Calculations on an O atom (neighbours Ga at 1.92 Å (which has 4 O), Zn at 1.97 Å (4 O), Zn at 2.01 Å (4 O), In at 2.26 Å (6 O); 2.45 Å from the defect) at an O vacancy holding one H (charge -1; as H on metal; the missing O was bonded to 1 In and 2 Zn; nearest metals Zn at 1.2 Å, In at 1.9 Å, Zn at 2.1 Å, Ga at 3.1 Å and Zn at 3.7 Å) in amorphous InGaZnO4 of low density (5.53 g/cm³) with r²SCAN (remark: not checked against measurements; a learned potential made the glass; metals trap two of the electrons, and in HSE06 such forms are almost never as stable as charge +1; includes a lasting rearrangement of the glass; without the cell's charged background, about 0.2 eV higher per unit of positive charge; with the core hole its sign may differ) yield an initial-state O 1s core-level binding energy shift relative to the O average in the defect-free film of -0.27 eV and a change in the atom's initial-state O 1s binding energy on introducing the defect of -0.76 eV.